Crystal & Space group & Functional & Lowest zone-centre optic mode frequency (negative when imaginary) [cm⁻¹] & ε$_{∞}$ (isotropic average) & Long-wavelength index of refraction (isotropic average) & Optical birefringence (extraordinary minus ordinary) \\
\hline
KGaC$_{2}$O$_{6}$ & No. 148 & DFT-r2SCAN & 119.7 & 2.627 & 1.621 & -0.214 \\
Cs2PbF2Cl2 & I4/mmm & DFT-PBEsol & 36.32 & 3.030 & 1.741 & 0.072 \\